Computed values

When Ti2Ni3PdSi2Ge2 (space group C2) is calculated with MS-PBEl (remark: doubtful: it includes the strain energy of another functional's geometry), the alloy formation enthalpy from the I4mm parent compounds TiNi2SiGe and TiPd2SiGe is 12.10 meV per atom.